{"formula": "BaMn₂Ge₂ (barium manganese germanide)", "sg": "I4/mmm, No. 139", "case": "(105) facet", "xc": "r2SCAN meta-GGA", "E_surf [J m⁻²]": 0.86}